First-principles data

The (10-10) surface of TaWC2 [P63/mmc] was studied in DFT (r2SCAN), where its electron work function equals 4.18 eV.
Co2Se3 [Pbcn] was studied in optB88-vdW, where its average volume per atom equals 16.4 Å³ per atom.